1. IrGaGe (space group No. 12): HSE06, intrinsic part, bands filled at 300 K spin Hall conductivity (HSE06) 416 ħ/e S/cm, HSE06 intrinsic SHC for a spin current polarized along its flow direction 223 ħ/e S/cm
2. HfTaCP (space group No. 186): HSE06, intrinsic part, bands filled at 300 K spin Hall conductivity (HSE06) -1213 ħ/e S/cm, HSE06 intrinsic SHC for a spin current polarized along its flow direction 98 ħ/e S/cm
3. PaGe$_3$ (space group No. 221): HSE06, intrinsic part, bands filled at 300 K spin Hall conductivity (HSE06) -511 ħ/e S/cm, HSE06 intrinsic SHC for a spin current polarized along its flow direction 0 ħ/e S/cm
4. Bi$_3$SbAs$_2$ (space group No. 8): HSE06, intrinsic part, bands filled at 300 K spin Hall conductivity (HSE06) 600 ħ/e S/cm, HSE06 intrinsic SHC for a spin current polarized along its flow direction 282 ħ/e S/cm
5. pilsenite (Bi$_4$Te$_3$): HSE06, intrinsic part, bands filled at 300 K spin Hall conductivity (HSE06) 510 ħ/e S/cm, HSE06 intrinsic SHC for a spin current polarized along its flow direction 235 ħ/e S/cm
6. Li$_3$Rh (space group No. 62): HSE06, intrinsic part, bands filled at 300 K spin Hall conductivity (HSE06) 129 ħ/e S/cm, HSE06 intrinsic SHC for a spin current polarized along its flow direction 44 ħ/e S/cm
7. HfTa$_{11}$C$_6$ (space group No. 157): HSE06, intrinsic part, bands filled at 300 K spin Hall conductivity (HSE06) -1264 ħ/e S/cm
8. Bi3O3S (space group R-3): HSE06, intrinsic part, bands filled at 300 K spin Hall conductivity (HSE06) 2 ħ/e S/cm, HSE06 intrinsic SHC for a spin current polarized along its flow direction 310 ħ/e S/cm